DFT results

crystal; case; method; highest filled level relative to the vacuum (on the atom's side) [eV]; lowest empty level relative to the vacuum (on the atom's side) [eV]
individual V atom on a free-standing 1H-WSe2 membrane with a single-atom W vacancy; where it lands from above, in a periodic sheet of 80 atoms; HSE06+rVV10 on r²SCAN+rVV10 geometries; -5.03; -4.32
one Mo atom on a free-standing 1H-MoS2 monolayer with an S tetravacancy, two adjacent sites vacant in both the top and bottom faces; where it lands, in a periodic sheet of 77 atoms; HSE06+rVV10 on r²SCAN+rVV10 geometries; -5.75; -4.76
lone tin atom on a free-standing one-layer 1H-WSe2 membrane with a top-side Se vacancy dimer; where it lands from above, in a periodic sheet of 79 atoms; r²SCAN+rVV10; -5.06; -4.55
one Pd atom on free-standing pristine hexagonal bilayer SiO2; where it lands, in a periodic sheet of 84 atoms; r²SCAN+rVV10; -5.33; -3.50